DFT results

According to PBEsol, Ag at the Σ9 (221)[1-10] symmetric tilt grain boundary in fcc Rh (one solute atom per 0.87 nm²) (remark: the same calculation in r2SCAN missed its lab check) has an impurity segregation energy from substitutional solution in bulk rhodium, energetically most favourable site (negative if bound) of -0.33 eV.